First-principles data

Task: estimate the r²SCAN+rVV10 result for Fr3Am2Cl8 (No. 2).
Answer: sizes of spin moments (with spin-orbit coupling, Am) 5.96 μB and net spin moment (with spin-orbit coupling) 12.70 μB per formula unit